Calculated properties

We ran HISS on an Al$_{6}$PAs$_{5}$(100) slab [C2, #5] (17.9 Å slab) and found that its valence band maximum below the vacuum level is 6.19 eV.

We ran HSE on the (110) surface of MgCdSSe [P4/mmm] (8.2 Å film) and found that its valence band maximum below the vacuum level is 5.25 eV.

We ran r²SCAN on the (11-20) surface of Ti2Fe3Sb2 [R3m] (6.3 Å film) and found that its valence band maximum below the vacuum level is 4.21 eV.

We ran optB88-vdW on the (110) surface of Tl2ZrBr6 [C2/m] (11.9 Å film) (remark: doubtful: the cells may differ in a second way, such as a distortion that only some of them made, so their differences needn't come from the stated change) and found that its valence band maximum below the vacuum level is 6.93 eV.

We ran rVV10 on a sheet of LaFI$_{2}$ [P6$_{3}$/mmc, #194] (N = 2 layers) and found that its valence band maximum below the vacuum level is 6.50 eV.

When the (110) surface of BeGeN2 [I-42d] (7.4 Å film) is calculated with DFT-LDA, the valence band maximum below the vacuum level is 5.97 eV.

When a Li$_{2}$Ba$_{2}$ZrS$_{5}$(010) slab [C2/m, #12] (4.0 Å slab) is calculated with optB88-vdW, the valence band maximum below the vacuum level is 5.54 eV.

When a neutral Se-on-In antisite (site 1 of 3) in a sheet of In7GaSe8 (32-atom cell) is calculated with HSE (remark: doubtful), the valence band maximum below the vacuum level is 6.48 eV.